- KPd3Te4 (Fmm2): r2SCAN+rVV10 volume 29.3 Å³/atom
- Ru2GdSi2 (I4/mmm): DFT (r2SCAN) formation energy -0.94 eV/atom
- Ti3N2 (R-3c), neutral nitrogen vacancy (VN), N-rich limit: DFT (r2SCAN) formation energy 3.93 eV
- Al3TaZr4(3 0 1) surface (I4/mcm): DFT-PBEsol surface energy 2.07 J/m2
- BaGe4O9 (P321): r2SCAN, without spin-orbit coupling, averaged at 300 K, over all directions mean hole mass 4.84 mₑ
- V47AuN24 (Cm): DFT (r2SCAN) shear modulus 142 GPa, Young's modulus 364 GPa
- Si2ON2 (Cmc21), Cl on N's site: the study of a defect (r2SCAN, against HSE06's band edges) defect's formation energy in mid-gap, under the growth that favours it 5.02 eV
- YCuSi (P63/mmc): DFT (r2SCAN) density 5.37 g/cm³, energy above competing phases -66 meV/atom, cohesive energy 4.96 eV/atom, states at Fermi level 0.41 per eV per atom
- Zr3Si (P42/n), (211) surface: DFT (r2SCAN) surface energy 1.97 J/m2
- Ruddlesden-Popper Fe2Sr3O6: r2SCAN+U volume 13.8 Å³/atom
- CdLiNaO2 (P3m1): DFT (r2SCAN) formation energy -1.47 eV/atom
- SnGa2MgN4(1 1 0) surface (Pmn21): r2SCAN+rVV10 ionization potential 5.46 eV